DFT results

11.2 HF nm⁻² on initially bare 4H-SiC(112̄0), 1.07 nm² cell / r2SCAN+rVV10 (remark: a rebuilt layer, which a real surface needn't reach; from a provisional projection) / pre-modification mean ICOHP of the back bonds to Si that survive, at surface C that becomes bonded to 1 added H: -8.21 eV / ICOHP_avg,after of retained C–Si back bonds for surface C coordinated by 1 added H: -7.45 eV